Simulation summary

Mg2MnVO4 (space group R-3m) / r²SCAN+U / largest site-resolved magnetic moment: 4.24 Bohr magnetons / net magnetization: 0.00 T / lowest energy among non-FM spin configurations, referenced to FM: -134 meV per magnetic atom
tetragonal RbOsO4 (space group I4_1/amd, #141) / r²SCAN / largest site-resolved magnetic moment: 0.29 Bohr magnetons / net magnetization: 0.00 T / lowest energy among non-FM spin configurations, referenced to FM: -6.4 meV per magnetic atom